formula	symmetry	case	functional	remark	result
W	Im-3m	P trapped at a vacancy, P next to 14 W, including the vacancy's formation, P taken from PH3 with release of H2	RPBE on rescaled r2SCAN geometries	not checked against measurements	dissolution energy neglecting zero-point vibrations 1.47 eV; heat of solution with the ZPE correction calculated in r2SCAN 1.26 eV
clean Ru(0001)	-	reaction [C2H5S]* + Hf(NMe2)4 → NMe2* + [C2H5S]Hf(NMe2)3 (Hf(NMe2)4 = tetrakis(dimethylamido)hafnium) at a full inhibitor layer of ethanethiol (bound by EtSH → C2H5S* + ½ H2; 6.3 per nm²), less one molecule per cell,, 1.57 nm² cell, gas at 10 Pa	transition-state theory on optB88-vdW//r2SCAN+rVV10	not checked against measurements; from a constrained structure, not a true saddle; the final products' energy is unknown; with estimated vibrations	lg(r_net / s⁻¹) per site, competing pathways excluded, T = 150 °C -38.5; lg(r_net / s⁻¹) per site, competing pathways excluded, T = 250 °C -32.5; lg(r_net / s⁻¹) per site, competing pathways excluded, T = 350 °C -28.3
bare Au(111)	-	ordered monolayer of the phosphonic acid C10H6F17O3P (R-PO(OH)2 → RPO3H* + ½ H2, R = 1H,1H,2H,2H-perfluorodecyl), 3.43 molecules per nm², 1 per cell	rev-vdW-DF2	not checked against measurements; without the herringbone reconstruction	grafting energy per molecule from the vapour onto the ungrafted surface (favourable when negative) -1.04 eV; area-normalized reaction energy with respect to the uncoated substrate and the vapor (negative values favorable) -3.6 eV/nm²; work function of the unfunctionalized surface 5.46 eV
the gas-phase dissociation GaCl3(NHMe2) → GaCl2(NHMe2) + Cl	-	-	ωB97M-V//ωB97X-D3(BJ)	not checked against measurements	dissociation energy at 0 K 4.55 eV
wurtzite-type AlN with lanthanum substituted on 16.7% of the cation sites	-	(0001) film at +3% biaxial strain, one quasi-random Al40La8N48 cell, lowest unconstrained path found for polarization reversal in 48 formula units	DFT-LDA	not checked against measurements	ferroelectric switching barrier 40.0 meV per formula unit
bare β-Si3N4(0001)	-	reaction Si2Cl6 → SiCl3* + SiCl3* (dissociative adsorption; SiCl3 = trichlorosilyl), 1.50 nm² cell	transition-state theory on rev-vdW-DF2//r2SCAN+rVV10	r2SCAN+rVV10 missed its lab check on barriers	lg(k/s⁻¹) for passage over the barrier from the adsorbed state at 100 °C -8.2; lg(k/s⁻¹) for passage over the barrier from the adsorbed state at 200 °C -3.7; lg(k/s⁻¹) for passage over the barrier from the adsorbed state at 300 °C -0.7; lg(k/s⁻¹) for passage over the barrier from the adsorbed state at 400 °C 1.4
gaseous SeMeEt	-	-	PBE0-D3(BJ)	-	total dipole moment 1.56 D; highest occupied molecular orbital eigenvalue, ε_HOMO -5.98 eV; calculated HOMO-LUMO energy gap 5.78 eV; zero-point correction 270.9 kJ/mol; S°(298 K) 339 J/(mol K); calculated harmonic wavenumber of the strongest IR absorption band 3068 cm⁻¹
Cu substituting for Ru at the coincidence interface of RuAl(110) with Si-terminated 3C-SiC(111)	-	one solute atom per 1.64 nm², matched at 13:20 surface cells, rotated by 16.1°, SiC strained by 0.8% and -1.3%	r2SCAN meta-GGA	not checked against measurements; an idealized interface, with no sites tried inside the SiC; the host has moments that may be an artifact	E_seg at the most stable segregation site, relative to a substitutional site in bulk RuAl (negative if bound) -0.33 eV
one K atom on free-standing pristine monolayer 1H-MoS2	-	-	HSE06+rVV10 on r2SCAN+rVV10 geometries	not checked against measurements	trans-sheet penetration energy barrier measured from the as-landed position 10.33 eV
W2C	P-31m	dissolved Mo, rich limits set by the pure elements or spontaneous vacancies, ignoring other compounds	optB86b-vdW on r2SCAN geometries	not checked against measurements	equilibrium activation energy for diffusion by the interstitial mechanism, relative to its most stable site (W-rich limit) 6.73 eV; equilibrium activation energy for diffusion by the interstitial mechanism, relative to its most stable site (C-rich limit) 6.81 eV
gaseous InH(OH2)	-	name: aquahydridoindium	ωB97M-V//ωB97X-D3(BJ)	-	cation relaxation energy (E_relaxed − E_neutral geometry) -0.48 eV
clean (10-10)-oriented AlN surface	-	surface Al atom (bonded to 4 N, and to Al of the adsorbate; 1.1 Å below the adsorbate-free surface's top heavy atom) beside reacted AlCl3 (split into AlCl2 (on Al and N) and Cl (on Al)), coverage 1.08 per nm²	r2SCAN on r2SCAN+rVV10 geometries	other products may be lower	atoms-in-molecules (AIM) charge on Al in the ground state 2.39 e; QTAIM charge of Al in the presence of the core hole, including the hole's charge 2.67 e
HfZrO4	Cmmm	As(i)	DD-RSH-CAM	a lower state may be missing; this method missed its lab check	upper limit of the stable charge-state range 5 e
180° DW on (10-10) in wurtzite-type Zn0.833Be0.167O	-	the zigzag inversion boundary IDB*, one random arrangement of 216 sites	LDA on r2SCAN+rVV10 geometries	not checked against measurements	domain-wall energy 196 mJ/m²; mean ΔEDW,mig (flat wall, single step) 311 mJ/m²
polar orthorhombic (Pca21) ZrO2 with Sn on 25% of the cation sites	-	stress-free, one quasi-random Zr24Sn8O64 cell	r2SCAN+rVV10	-	density 6.305 g/cc; ω_eff of the polar phonons 288 cm⁻¹
clean Rh(111)	-	surface Rh atom (bonded to 9 Rh, and to C of the adsorbate; 0.1 Å above the adsorbate-free surface's top heavy atom) beside reacted MgCp2 (split into C5H5Mg (on Rh) and C5H5 (on Rh)), coverage 1.01 per nm²	r2SCAN on r2SCAN+rVV10 geometries	other products may be lower	atoms-in-molecules (AIM) charge on Rh in the ground state 0.07 e; QTAIM charge of Rh in the presence of the core hole, including the hole's charge -0.06 e
amorphous mixed oxide of indium, gallium and zinc in the atomic proportions 5:1:3	-	In atom (with a share of the trapped electrons; neighbours O at 2.15, 2.15, 2.22 and 2.28 Å; nearest metal Ga at 2.67 Å; 2.69 Å from the defect) at interstitial H (charge -1; as a hydroxyl; nearest metals Ga at 2.4 Å, In at 2.4 Å, In at 2.7 Å, Ga at 2.9 Å and In at 2.9 Å)	r2SCAN ΔSCF	not checked against measurements; a learned potential made the glass; the structure isn't a minimum in HSE06; metals trap two of the electrons, and in HSE06 such forms are almost never as stable as charge +1; includes a lasting rearrangement of the glass; without the cell's charged background, about 0.2 eV higher per unit of positive charge	core-electron binding energy shift ΔCEBE of In 3d from the In mean in the defect-free film 0.08 eV
monoclinic polymorph of HfO2 (space group P21/c)	-	stress-free	r2SCAN+rVV10	-	mean Born charge of hafnium 5.14 e; mean Born charge of oxygen -2.57 e
gaseous ZnCl2(CO)	-	-	PBE0-D3(BJ)	-	total dipole moment 2.43 D; highest occupied molecular orbital eigenvalue, ε_HOMO -8.83 eV; calculated HOMO-LUMO energy gap 6.59 eV; zero-point correction 22.8 kJ/mol; S°(298 K) 373 J/(mol K); calculated harmonic wavenumber of the strongest IR absorption band 2282 cm⁻¹
α-Al2O3	R-3c	Gd on Al's site	HSE06 hybrid DFT	the carriers may be the host's own; a charge may not be stable	upper limit of the stable charge-state range 2 e
H-terminated Si(100)-(2×1) (one H per dimer atom)	-	band of the umbrella of CH3 bonded to O (mixed with the antisymmetric deformation of CH3 bonded to O; 3 modes per cell) at the reacting site after the step Si-H* + Si(nPr)(OMe)3 → Si-Si(nPr)(OMe)2* + MeOH, 1.2 nm² cell	GGA-PBEsol	not checked against measurements; the product may have lower forms	IIR per cell (E ⊥ surface) 2.8 km/mol
amorphous In-Ga-O with In:Ga = 3:1	-	O atom (bonded to 3 In and 1 Ga; 3.26 Å from the defect) at interstitial H (charge +1; as a hydroxyl; nearest metals In at 2.6 Å, In at 2.6 Å, Ga at 2.8 Å, In at 2.8 Å and In at 3.2 Å)	r2SCAN meta-GGA	not checked against measurements; a learned potential made the glass; includes a lasting rearrangement of the glass; without the cell's charged background, about 0.2 eV higher per unit of positive charge; with the core hole its sign may differ	O 1s BE shift (initial state only) vs. mean O BE of the defect-free film -0.11 eV; O 1s binding energy shift without final-state effects, relative to the same atom in the absence of the defect -0.16 eV
neutral Sb atom interacting with a neutral Ba atom in vacuum	-	lowest electronic state found, head-on collision, by centre-of-mass energy	scalar-relativistic MP2	not checked against measurements	minimum interatomic separation R_min in a collision at 1 eV 2.365 Å; minimum interatomic separation R_min in a collision at 3 eV 2.212 Å; minimum interatomic separation R_min in a collision at 10 eV 1.956 Å; minimum interatomic separation R_min in a collision at 30 eV 1.658 Å; minimum interatomic separation R_min in a collision at 100 eV 1.317 Å; minimum interatomic separation R_min in a collision at 300 eV 1.023 Å
bulk LaF3	P-3c1	etch reaction LaF3(s) + pyridine(g) → LaF3(py)(g) (py = pyridine)	RPBE//r2SCAN+rVV10	only r2SCAN+rVV10 has a lab check's verdict	ΔE_overall per atom removed 1.57 eV